Computed values

Within r2SCAN+SOC, a neutral missing Ba atom (VBa) in BaSrPdAg (space group F-43m) (32-atom cell) is found to have an electronic density of states near the Fermi level (within about 0.4 eV) of 0.458 states/eV per atom. Within PBEsol, a neutral missing Se atom (Va_Se) (next to 3 V) in V₃FeGaSe₈ (space group R3m) (26-atom cell) is found to have an electronic density of states near the Fermi level (within about 0.4 eV) of 0.530 states/eV per atom, a degree of spin polarisation around E_F of 7.72 %, a net μ_spin per cell of 7.889 Bohr magnetons and a maximum spin magnetic moment on a single atom of 1.485 Bohr magnetons. Within HISS, Y₂₁Se₁₂Cl₂ (space group P-1) (middle pair) is found to have an electronic density of states near the Fermi level (within about 0.4 eV) of 0.561 states/eV per atom. Within r2SCAN+D3(BJ), a neutral missing Nb atom (VNb) (site 3 of 3) in ordered NbS₀.₅Se₁.₅ (space group P-6m2) (36-atom cell) (remark: doubtful: the cells may differ in a second way, such as a distortion that only some of them made, so their differences needn't come from the stated change) is found to have an electronic density of states near the Fermi level (within about 0.4 eV) of 0.711 states/eV per atom.